DFT results

| crystal | case | functional | remark | thermodynamic threshold energy at 0 K [eV] |
|---|---|---|---|---|
| gas-phase ion-pair formation e⁻ + GeMe(OH)3 → Ge(OH)3⁻ + CH3⁺ + e⁻ | - | PBE0-D3(BJ)//ωB97X-D3(BJ) | not checked against measurements | 11.00 |
| gas-phase dissociative ionization e⁻ + MoCl2(NCMe)2 → MoCl2(NCMe) + MeCN⁺ + 2 e⁻ | NCMe: acetonitrile | B2GP-PLYP-D3(BJ)//ωB97X-D3(BJ) | not checked against measurements | 12.70 |
| reaction NiH$_{2}$(g) + e⁻ → NiH⁻(g) + H(g) | - | CCSD(T)//ωB97X-D3(BJ) | not checked against measurements; a ground state's spin is unsure | 1.49 |
| the gas-phase dissociative electron attachment e⁻ + SiMe3(OtBu) → SiMe3⁻ + OtBu | - | ωB97M-V//ωB97X-D3(BJ) | not checked against measurements | 4.21 |
| gas-phase dissociative electron attachment e⁻ + Rh(allyl)(CO) → Rh(allyl)⁻ + CO | - | PBE0-D3(BJ)//ωB97X-D3(BJ) | not checked against measurements | 1.84 |
| gas-phase ion-pair formation e⁻ + SiH2(OSiMe3) → SiH(OSiMe3)⁺ + H⁻ + e⁻ | - | r2SCAN-D4//ωB97X-D3(BJ) | not checked against measurements | 9.68 |
| the gas-phase ion-pair formation e⁻ + Si5H12 → Si(SiH3)3⁻ + SiH3⁺ + e⁻ | - | r2SCAN-D4//ωB97X-D3(BJ) | not checked against measurements | 8.87 |
| gas-phase dissociative ionization e⁻ + V(NMe2)4 → V(NMe2)3 + NMe2⁺ + 2 e⁻ | - | r2SCAN-D4//ωB97X-D3(BJ) | not checked against measurements; a ground state's spin is unsure; the ion is taken intact, though it has a lower isomer | 11.64 |
| the gas-phase ion-pair formation e⁻ + tBu-amd → CH3C(N)NC(CH3)3⁻ + tBu⁺ + e⁻ | parent molecule: the neutral radical of the N,N'-di-tert-butylacetamidinato ligand | r2SCAN-D4//ωB97X-D3(BJ) | not checked against measurements | 7.39 |
| gas-phase ion-pair formation e⁻ + BH2(NHtBu) → BH(NHtBu)⁺ + H⁻ + e⁻ | - | ωB97M-V//ωB97X-D3(BJ) | not checked against measurements | 9.85 |
| gas-phase dissociative electron attachment e⁻ + IrCp(CO)(N2) → Ir(CO)(N2) + Cp⁻ | - | ωB97M-V//ωB97X-D3(BJ) | not checked against measurements | 1.60 |
| the gas-phase dissociative electron attachment e⁻ + Ir(SiH3) → Ir + SiH3⁻ | - | ωB97M-V//ωB97X-D3(BJ) | not checked against measurements | 1.59 |